{"compound": "shandite-type Rh₃Pb₂S₂", "method": "DFT (r2SCAN)", "lattice constant a (hexagonal axes) [Å]": 5.753, "lattice constant c (hexagonal axes) [Å]": 13.936}
{"compound": "B-tantala", "space_group": "C2/c", "system": "Ru in an interstitial position (Ruᵢ), best-case growth conditions for incorporation, μ_Ru = 0 eV with the elemental standard state as zero", "method": "r2SCAN with HSE06 band edges", "remark": "a lower state may be missing; an unsure finite-size correction; not checked against measurements", "formation energy with Fermi level at valence band top (charge +5) [eV]": -10.23, "formation energy with Fermi level at valence band top (charge +4) [eV]": -8.60}
{"compound": "breaking of the silicon–silicon bond in SiH(GeH₃)₂-SiH₃ (a molecular model of SiGe) by the OH⁻ ion in water", "system": "3 additional explicit water molecules, 1 M etchant, associative mechanism", "method": "ωB97M-V/C-PCM//B3LYP-D4", "remark": "this method missed its lab check", "Gibbs energy of the reactant complex relative to the separated reactants (25 °C) [kJ/mol]": 42.1, "Gibbs energy of the first transition state relative to the separated reactants (Si-O forms, 25 °C) [kJ/mol]": 43.7, "Gibbs energy of the first intermediate relative to the separated reactants (adduct, 25 °C) [kJ/mol]": 14.3, "Gibbs energy of the second transition state relative to the separated reactants (Si-Si breaks, 25 °C) [kJ/mol]": 50.8, "Gibbs energy of the second intermediate relative to the separated reactants (with the bond broken and a new group on the center, 25 °C) [kJ/mol]": 37.0, "Gibbs energy of the product complex relative to the separated reactants (25 °C) [kJ/mol]": -57.4}
{"compound": "(101) face of low cristobalite (SiO₂), initially with 4.9 surface F atoms/nm², following HF uptake of 0.6 molecules/nm²", "system": "in-plane supercell area: 1.63 nm2", "method": "rev-vdW-DF2//r2SCAN+rVV10", "remark": "a rebuilt layer, which a real surface needn't reach", "shift of the vacuum level from the unmodified surface (against the potential deep in the slab) [eV]": -0.24}
{"compound": "ZnO (P63mc) with Si on 1.39% of the Zn sites (5.9×10²⁰ cm⁻³)", "system": "periodic array of neutral dopants, at the undoped r2SCAN lattice, no spin-orbit coupling", "method": "LAK on r2SCAN geometries", "remark": "the same calculation in HSE06 missed its lab check", "rise of the absorption edge (undoped host with as many electrons in rigid bands) [eV]": 1.319, "optical effective mass (undoped host with as many electrons in rigid bands) [m_e]": 0.469, "unscreened plasma energy (undoped host with as many electrons in rigid bands) [eV]": 1.86}
{"compound": "amorphous ternary oxide containing indium and zinc in a mole ratio of 1 to 1", "system": "O atom (bonded to 4 In; 3.83 Å from the defect) at interstitial H (charge -1; as H on metal; nearest metals In at 1.8 Å, Zn at 2.3 Å, Zn at 2.7 Å, Zn at 2.9 Å and Zn at 3.0 Å)", "method": "HSE06 on r2SCAN geometries", "remark": "such values missed their lab check; a learned potential made the glass; usually not the lowest form at this charge; includes a lasting rearrangement of the glass", "quadrupole coupling C_Q of ¹⁷O [MHz]": 0.99}
{"compound": "Si2N2O", "space_group": "Cmc21", "system": "vacancy of N next to interstitial H, charge +1, spin 1/2, about C1 symmetry, nucleus: Si with 1 O at 1.66 Å and 3 N at 1.71 to 1.72 Å, 3.1 Å from the atom with the most spin", "method": "hybrid DFT (HSE06)", "remark": "this charge is never the stable one; the isotropic part lacks core polarization", "principal ²⁹Si hyperfine value (smallest in size) [MHz]": -13.9, "principal ²⁹Si hyperfine value (middle in size) [MHz]": -13.9, "principal ²⁹Si hyperfine value (largest in size) [MHz]": -18.3}
{"compound": "a-SiO₂/a-InGaZnO₄ stack", "system": "model's only O atom bonded to two Si and one Zn in the amorphous SiO2 in a stack", "method": "PBEsol on HSE06 geometries", "remark": "atoms' shifts narrowly missed their lab check; one small model of the interface; includes this model's interface dipole", "initial-state O 1s binding-energy shift (relative to the mean line inside the amorphous InGaZnO4) [eV]": 0.08}
{"compound": "dissociative electron ionisation of an isolated SnF(NH₂)₂ molecule into SnF(NH₂)⁺, neutral NH₂ and 2 outgoing electrons", "method": "ωB97M-V//ωB97X-D3(BJ)", "remark": "not checked against measurements", "thermochemical threshold energy at 0 K [eV]": 10.18}
{"compound": "Mo (molybdenum)", "space_group": "Im3̄m", "system": "Cl in an interstitial position (Clᵢ), most stable position, Cl coordination: 4 Mo", "method": "DFT (r2SCAN)", "Bader charge of Cl [e]": -0.97, "Bader volume of Cl [Å³]": 12.8}
{"compound": "clean Cu(111)", "system": "tetraisopropoxohafnium adsorbed on a full inhibitor layer of aniline (bound by aniline → C6H6N* + ½ H2; 5.4 per nm²), less one molecule per cell,, 1.48 nm² periodic slab model", "method": "transition-state theory on rev-vdW-DF2//r2SCAN+rVV10", "remark": "not checked against measurements; with estimated vibrations", "log10 of the rate constant of molecular desorption in s⁻¹ (150 °C)": 11.7}
{"compound": "bare AlN(101̄0) surface", "system": "surface Al atom (bonded to 3 N, and to Cl of the adsorbate; level with the adsorbate-free surface's top heavy atom; Al-N 1.84 to 1.94 Å, Al-adsorbate Cl 2.24 Å; one of 2 alike) beside intact adsorbed TiCl4, θ = 1.08 nm⁻²", "method": "PBEsol ΔSCF on r2SCAN+rVV10 geometries", "remark": "its lab check passed, but had no case like this; partly dissociated, with a bond stretched by over 18%", "core-level Al 2p3/2 binding-energy shift (relative to the substrate's own line) [eV]": 1.13}
{"compound": "RuAl (ruthenium aluminide)", "space_group": "Pm3̄m", "system": "Pt diffusing by the vacancy mechanism, on the Ru sublattice, in a pair with one Ru vacancy", "method": "PBEsol on r2SCAN geometries", "remark": "not checked against measurements; activation energies built on it missed their lab check", "migration barrier (in all three dimensions) [eV]": 2.52, "top of the highest hop in which the guest moves (above the lowest guest-vacancy pair) [eV]": 2.52}
{"compound": "SiMe3(NMe2) adsorbed on bare anatase TiO2(101)", "system": "coverage 0.86 per nm², intact", "method": "ωB97M-V//r2SCAN+rVV10", "remark": "not checked against measurements", "adsorption energy (negative if bound) [eV]": -1.32}
{"compound": "AlI₂⁺ + F + 2e⁻ channel in electron ionization of gaseous AlFI₂", "method": "B2GP-PLYP-D3(BJ)//ωB97X-D3(BJ)", "remark": "not checked against measurements", "thermochemical threshold energy at 0 K [eV]": 13.50}
{"compound": "aqueous conversion of [Mg(C2H3O2)(H2O)5]⁺ (octahedral, singlet, ligand bound by 1 carboxyl O) to [Mg(C2H3O2)(H2O)4]⁺ (octahedral, singlet, ligand bound by 2 carboxyl O)", "system": "balanced by liquid water; ligand, in any protonation state: acetate", "method": "PBE0-D3(BJ)/SMD//B3LYP-D4 with no outer waters", "remark": "not checked against measurements", "standard Gibbs energy change at 25 °C [kJ/mol]": 7.8}